formula	case	functional	remark	result
amorphous ternary oxide containing gallium and zinc in a mole ratio of 2 to 1	O atom (bonded to 2 Ga and 1 Zn; to 2 Ga without the defect; 3.67 Å from the defect) at an O vacancy with one H 3.6 Å away (charge -1; as H on metal; the missing O was bonded to 2 Ga and 1 Zn; the metals nearest to the vacant site are Ga at 1.5 Å, Ga at 1.6 Å, Zn at 2.1 Å, Ga at 3.2 Å and Ga at 3.2 Å)	DFT (r2SCAN)	such values missed their lab check; a learned potential made the glass; metals trap two of the electrons; includes a lasting rearrangement of the glass	¹⁷O QCC (C_Q) -5.08 MHz; quadrupolar asymmetry parameter η_Q 0.30
amorphous oxide with a metal composition of In:Ga:Zn = 3:2:1	O atom (bonded to 2 In and 1 Ga; to 3 In and 1 Ga without the defect; 2.47 Å from the defect) at interstitial H (charge -1; as H on metal; nearest metals In at 1.8 Å, Ga at 1.9 Å, Ga at 2.3 Å, In at 2.6 Å and Ga at 3.7 Å)	DFT (r2SCAN)	such values missed their lab check; a learned potential made the glass; usually not the lowest form at this charge; includes a lasting rearrangement of the glass	¹⁷O QCC (C_Q) 4.01 MHz; quadrupolar asymmetry parameter η_Q 0.50
amorphous Ga-Zn oxide (Ga:Zn = 5:1)	O atom (bonded to 2 Ga and 1 Zn; 2.58 Å from the defect) at an O vacancy (charge +2; the missing O was bonded to 2 Ga and 1 Zn; nearest metals Ga at 1.8 Å, Zn at 2.4 Å, Ga at 2.5 Å, Ga at 3.2 Å and Ga at 3.5 Å)	HSE06 on r2SCAN geometries	such values missed their lab check; a learned potential made the glass	¹⁷O QCC (C_Q) 4.62 MHz
amorphous ternary oxide containing indium and gallium in a mole ratio of 2 to 1	O atom (bonded to 2 In and 1 Ga; 3.80 Å from the defect) at interstitial H (charge -1; as H on metal; nearest metals In at 1.7 Å, Ga at 2.6 Å, In at 2.8 Å, In at 3.0 Å and In at 3.4 Å)	LAK on r2SCAN geometries	such values missed their lab check; a learned potential made the glass; usually not the lowest form at this charge; includes a lasting rearrangement of the glass	¹⁷O QCC (C_Q) 2.43 MHz
amorphous ternary oxide containing gallium and zinc in a mole ratio of 1 to 1	O atom (bonded to 2 Ga and 1 Zn; 2.93 Å from the defect) at an O vacancy holding two H (charge +2; as one H on metal and a hydroxyl; the missing O was bonded to 2 Ga and 1 Zn; nearest metals Ga at 1.8 Å, Zn at 2.2 Å, Ga at 2.9 Å, Zn at 3.1 Å and Ga at 3.2 Å)	DFT (r2SCAN)	such values missed their lab check; a learned potential made the glass	¹⁷O QCC (C_Q) 5.04 MHz; quadrupolar asymmetry parameter η_Q 0.49
a-InGaZnO₄ (cooling rate 3 K/ps)	O atom (bonded to 3 In and 1 Ga at 1.99 to 2.23 Å), undefected host, quenched structure no. 6	HSE06 on r2SCAN geometries	such values missed their lab check; a learned potential made the glass	¹⁷O QCC (C_Q) 2.61 MHz
amorphous In-Ga oxide (In:Ga = 1:5)	O atom (bonded to 2 In and 2 Ga at 1.88 to 2.33 Å), defect-free, quenched sample 4	DFT (r2SCAN)	such values missed their lab check; a learned potential made the glass; the sign means little, as η is near 1	¹⁷O QCC (C_Q) -2.33 MHz; quadrupolar asymmetry parameter η_Q 0.91
amorphous In-Ga-Zn oxide (In:Ga:Zn = 2:3:1)	O atom (bonded to 3 In and 1 Zn; 3.00 Å from the defect) at interstitial H (charge +1; as a hydroxyl; nearest metals Ga at 2.6 Å, Zn at 2.6 Å, In at 2.7 Å, In at 2.7 Å and In at 2.7 Å)	DFT (r2SCAN)	such values missed their lab check; a learned potential made the glass; the structure isn't a minimum in HSE06; includes a lasting rearrangement of the glass	¹⁷O QCC (C_Q) -2.01 MHz; quadrupolar asymmetry parameter η_Q 0.70